Compound; System; Functional; Remark; 298 K reaction enthalpy [eV]
reaction MoF6(g) + 3/4 Si2Cl6(g) + 9/4 H2(g) → Mo(s) + 3/2 SiF4(g) + 9/2 HCl(g); -; ωB97M(2) with measured sublimation enthalpies; the same calculation in ωB97M-V missed its lab check; -4.79
reaction Ru(MeCp)2(g) + 31/2 O2(g) → Ru(s) + 12 CO2(g) + 7 H2O(g); -; ωB97M(2) with measured sublimation enthalpies; the same calculation in ωB97M-V missed its lab check; -66.44
the reaction RhCp(CO)2(g) + 1/2 chd(g) → Rh(s) + 1/2 C6H6(g) + CpH(g) + 2 CO(g); chd: 1,3-cyclohexadiene; ωB97M-V with measured sublimation enthalpies; this method missed its lab check; 0.14